{"compound": "TiSi", "space_group": "Cmmm", "system": "-0.8% strain applied along the [001] axis", "method": "DFT-PBEsol", "lattice constant a [Å]": 3.625, "b lattice parameter [Å]": 4.141, "lattice parameter c [Å]": 3.755, "density [g/cm3]": 4.476, "mean NN distance [Å]": 2.609, "distance from silicon to the closest atom in its first coordination shell [Å]": 2.609, "experiment": "unstrained TiSi (Pnma): density 4.21 g/cm³ (X-ray)"}